Calculated properties

Zr4TiZn (Cmmm), (100) surface, 10.8 Å film; r2SCAN+SOC; computed bandgap energy: 0.00 eV
(100)-oriented Zn2Au2Pd5 surface (C2/m), 11.2 Å thick layer; hybrid DFT (HSE06); computed bandgap energy: 0.00 eV
Ir2FeMg (Fm-3m); DFT-PBEsol; computed bandgap energy: 0.00 eV
GaCuSc (Pnma); AM05; computed bandgap energy: 0.00 eV
KLiO (Cmce), (001) surface, 9.6 Å film; HLE16; computed bandgap energy: 3.04 eV
SnSb3Te6 (Cm), 2D sheet, 1-layer; HSE06+D3(BJ); computed bandgap energy: 0.00 eV
CdMg2Zn2O5 (C2); Hartree-Fock; computed bandgap energy: 11.25 eV
La2AgAuGa4 (Amm2); DFT-PBEsol; computed bandgap energy: 0.00 eV
WMo2Al8 (C2/m), (100) surface, 9.0 Å film; hybrid DFT (HSE06); computed bandgap energy: 0.00 eV
Zr4C2N (Cmmm); MS1; computed bandgap energy: 0.00 eV
YNbN2O (Pmc21); hybrid DFT (HSE06); computed bandgap energy: 3.28 eV
AgTaN2 (I-42d); HSE12s; computed bandgap energy: 2.41 eV